First-principles data

Crystal; Space group; Case; Theory; Cell volume per atom [A^3/atom]
Al5 As4 P1; R3m, No. 160; -; r2SCAN; 22
Hf1 O6 Sn2; P-31m, No. 162; -; LDA; 12
F8 K1 Rb1 Sb2; C2, No. 5; -; PBEsol; 19
C2 Ta3 Ti1; P3m1, No. 156; -; r2SCAN; 14
Cs2 S3 Si1; C2/m, No. 12; -0.75% [010] uniaxial strain; PBEsol; 32
γ'-MoC; -; pressure: 12 GPa; HISS; 10
Bi2 O7 Sn2; C2/m, No. 12; pressure: 12 GPa; PBEsol; 12
ScPd2Zn; P4/mmm; -; PBEsol; 15